DFT results

(1 0 0) half-Heusler TbNiSb surface, Ni termination above TbSb, from the bulk band edges; r²SCAN (remark: 4f levels left out); electron affinity (EA) 3.45 eV
Cu2GeS3 (copper germanium sulfide) (space group Imm2), point defect H_i; r2SCAN with HSE06 band edges (remark: further charges may be stable); E(+1/-1) - E_VBM 0.60 eV; E_CBM - E(+1/-1) 0.04 eV
AgBi3Te5 (space group C2/m), point defect V_Bi, 4i site at (0.03, 0, 0.29), under the growth conditions most favorable for the defect; r2SCAN+rVV10 with HSE06 band edges (remark: further charges may be stable); formation energy ΔE_f with the Fermi level at the center of the bandgap 0.20 eV
Y2PdSi2 (space group C2/m), (010) surface, ending in Y2PdSi2 over Y2PdSi2; r²SCAN; surface energy γ 1.69 J/m²
(1 0 0) C15 ScIr2 surface, a half layer of Ir termination above Sc; r²SCAN; surface energy γ 2.30 J/m²
SrNi2Ge2 (space group I4/mmm), (001) surface, ending in half a plane of Sr over Ge; r²SCAN; shift of the outer Sr atoms toward the vacuum, relative to the slab midplane -0.25 Å
wurtzite ZnO (space group P63mc), (10-10) surface, ending in ZnO over ZnO; r²SCAN; energy of occupied surface states above the valence band maximum 0.31 eV; scalar surface stress ½ Tr f (positive if tensile) -1.4 N/m
Sb (space group Cmce); r2SCAN+rVV10; density of states at the Fermi level with spin-orbit coupling 0.09 per eV per atom
(1 0 -2) BaPdF5 surface (space group C2/c), 2 F termination above BaPdF, from the bulk band edges; HSE06; electron affinity (EA) 4.44 eV
VO2 (vanadium dioxide) (space group Pbca), (0 2 1) slab, 2 O termination above 2 V; r²SCAN; surface energy γ 0.79 J/m²
BaTa2O6 (barium metatantalate) (space group Pbam), (1 1 0) slab, a half layer of Ba termination above O, from the bulk band edges; HSE06; ionization energy 5.40 eV
RbZn(HSeO3)2Cl (space group P2/c), N on O's site, site 4g at 0.25 0.45 0.12, in the growth that favours it most; r2SCAN with HSE06 band edges; energy of formation for net charge +1 with the electron chemical potential at the VBM 3.45 eV; energy of formation for net charge 0 with the electron chemical potential at the VBM 4.26 eV; energy of formation for net charge -1 with the electron chemical potential at the VBM 5.89 eV